{"compound": "gaseous ScOBr", "system": "name: bromooxoscandium", "method": "binary-encounter-Bethe (BEB) theory on Hartree-Fock orbitals with an ωB97M-V threshold", "remark": "not checked against measurements; Hartree-Fock's electronic state may differ from DFT's", "total ionisation cross section σ_ion for 100 eV electrons [Å²]": 9.02, "total ionisation cross section σ_ion for 200 eV electrons [Å²]": 7.12, "total ionisation cross section σ_ion for 500 eV electrons [Å²]": 4.19, "total ionisation cross section σ_ion for 1000 eV electrons [Å²]": 2.54}
{"compound": "Al substitution for Cu at the (101)[010] symmetric tilt GB in CuAl2 (θ phase)", "system": "antisite atoms at a planar density of 1 per 0.92 nm²", "method": "DFT (PBEsol)", "remark": "not checked against measurements; a lower structure of the clean boundary exists", "ΔW_sep per antisite atom (Rice-Wang, negative for embrittlement), antisite atom in its lowest-energy site on either fracture surface [eV]": -0.57}